DFT results

In–O bond cleavage in InF₂(H₂O)-OIn(OH)₂(H₂O) (a cluster model of In₂O₃) by OH⁻ in aqueous solution, extra explicit H2O: 3, etchant: 1 mol/L, reaction type: hydrolysis / LC-ωPBE-D3(BJ)/SMD//B3LYP-D4 (remark: this method missed its lab check; the metal has fewer neighbors than in many solids, so may react far more easily than its film; the metal may hold too few waters; ωB97M-V's barriers on metals are below measured ones; forms with a further bridge, which can be much lower, were left out) / ΔG‡ at 25 °C (maximum rise in G from the reactants or any prior minimum) 29.6 kJ mol⁻¹ / log₁₀(k_TST/s⁻¹) per bond (25 °C, [etchant] = 1 M) 7.6
O vacancy near the interface in ZrO₂/SiO₂/Si(001), amorphous SiO₂ at its second interface with ZrO₂ (interface 3), 2.3 Å into the SiO₂, Si coordination 2 / HISS (remark: one site in one model; shallow levels aren't counted; includes a wider rearrangement of the stack) / most stable defect charge state with the Fermi energy at the top of the silicon valence band 2 e / most stable charge state for a Fermi level at the Si conduction-band edge 0.00 e
Si-site vacancy near SiO₂ on Si(001), model #3, 4.9 Å into Si from interface 1, 4-fold Si-coordinated site / HISS (remark: one site in one model; a nearby site is lower; a lower state of another sort isn't counted; a broken-symmetry spin state; the same calculation in HSE06 missed its lab check) / effective correlation energy U_eff at charge state +1 0.41 eV / effective correlation energy U_eff at charge state 0 0.77 eV / effective correlation energy U_eff at charge state -1 0.17 eV
interstitial H near the interface of Al2O3 on Al0.25Ga0.75N(0001), 2.1 Å into the amorphous Al2O3 from interface 2, the N face, (000-1), of Al0.25Ga0.75N against Al2O3, bonded to 1 O at charge +1, bonded to 2 Al at charge -1 / HSE06 (remark: one site in one model; a metastable level; its depth differs with its charge; this method missed its lab check; includes rebonding) / vertical CTL from q = 0 to q = -1 with respect to the Al₀.₂₅Ga₀.₇₅N VBM 3.59 eV / Franck-Condon relaxation energy in charge state -1 after the vertical transition from 0 2.29 eV / total mass-weighted displacement, 0/-1 9.3 amu^½ Å
La,W-codoped polar orthorhombic ZrO₂ (Pca2₁) with 12.5% La and 6.25% W on the cation sites, at zero stress, single quasirandom Zr₂₆La₄W₂O₆₄ supercell without domain walls, tensor axes: 1 long axis, 3 along P (P = 0 in fluorite) / PBEsol (remark: not checked against measurements) / second-order elastic constant C44 65 GPa / second-order elastic constant C55 57 GPa / second-order elastic constant C66 84 GPa
W₂C (tungsten carbide) (P3̄1m), Mn interstitial / r²SCAN (remark: not checked against measurements) / solution energy of Mn relative to bulk Mn 3.92 eV
Si, substitutional Bi atom adjacent to a monovacancy, charge 0, spin 1/2, about Cs symmetry, nucleus: Bi with 3 Si at 2.71 Å, part of the defect, 3.35 Å from the atom with the most spin / HSE06 (remark: the ground state is unsure; may be spin-contaminated) / atomic spin population (Voronoi partitioning) 0.011 electrons / integrated s spin density inside the atomic PAW sphere 0.015 electrons / Np↑ − Np↓ in the atom's PAW sphere -0.017 electrons / d-projected spin magnetization within the atom's PAW sphere 0.007 electrons
orthorhombic Sb₂Se₃, Mg-for-Sb substitution, 4c Wyckoff site, 6 Se neighbors, mean distance 2.95 Å / r²SCAN+rVV10 with HSE06 band edges (remark: this method missed its lab check) / (−1/+1) CTL above the VBM 0.32 eV / (−1/+1) CTL below the CBM 1.09 eV